Calculated properties

crystal	case	functional	remark	energy relative to 2 perovskite SrZrO3 + 1 rock-salt SrO [meV per formula unit]
Sr3Zr2O7 member of the Ruddlesden-Popper homologous series	vanishing stress tensor	r2SCAN+rVV10	not checked against measurements	129.3